* Al1 Sc1 in Pm-3m, No. 221, solute Sb atoms, rich limits from the elemental reference phases or the onset of spontaneous vacancy formation, neglecting secondary compound phases: PBEsol on r²SCAN geometries (remark: the same calculation in r2SCAN missed its lab check; this route is in doubt) equilibrium E_a for Al-vacancy-assisted diffusion from the ground-state site, Sc-rich 2.79 eV, Q (V_Al mechanism, equilibrium, Al-rich, from the most stable site) 3.73 eV
* PtAl2 in Fm-3m, dissolved Ir, rich limits set by the pure elements or spontaneous vacancies, ignoring other compounds: DFT-r2SCAN (remark: this method missed its lab check) equilibrium E_a for Al-vacancy-assisted diffusion from the ground-state site, Pt-rich 2.35 eV, Q (V_Al mechanism, equilibrium, Al-rich, from the most stable site) 7.84 eV